r2SCAN meta-GGA gives Pd3Sr2Ge4Si [P-4m2, #115] a colour CIELAB (L*) of 78, a colour CIELAB (a*) of 1, a colour CIELAB (b*) of 10 and a colour CIELAB (C*) of 11.
r2SCAN meta-GGA gives Sc2PdZn5 [Cmcm] a colour CIELAB (L*) of 81, a colour CIELAB (a*) of 1, a colour CIELAB (b*) of 7 and a colour CIELAB (C*) of 7.